{"compound": "NH2NH on Ru(0001) with 3.1 Me-amd nm⁻² preadsorbed", "system": "1.59 nm² cell, Me-amd: N,N'-dimethylacetamidinate", "method": "rev-vdW-DF2", "shortest bond from adsorbate N to surface Ru [Å]": 2.11, "N-H bond length within the adsorbate [Å]": 1.03, "N-N bond length within the adsorbate [Å]": 1.45}